DFT results

## two-layer SnSSe on PtSe2 heterostructure in the AbC AcB stacking, with Se-Sn-S sequence from the bottom in the top layer, bottom-up stacking notation, uppercase anions, strained into a commensurate 1×1 cell
r²SCAN+rVV10 results
remark: not checked against measurements
valence band maximum with respect to the top-side vacuum level, at 0.38 of the Γ→K distance: -6.050 eV
wavefunction weight on layer 1 from the bottom at the valence band edge Ev: 89 %
wavefunction weight on layer 2 from the bottom at the valence band edge Ev: 11 %
E_CBM(M) − E_vac (top side): -5.381 eV
contribution of layer 1 from the bottom to the conduction band minimum: 3 %
contribution of layer 2 from the bottom to the conduction band minimum: 97 %

## single-layer α-In2Se3-structured GaInTe3 with atomic planes Te/Ga/Te/In/Te from the bottom up, top-tetrahedral reversed form strained to the lattice of the bottom-tetrahedral polar form
r²SCAN+rVV10 results
remark: not checked against measurements; the reversed form is unstable
VBM with respect to the top-side vacuum level (at 0.36 of the way from Γ to M): -4.818 eV
E_CBM(M) − E_vac (top side): -4.311 eV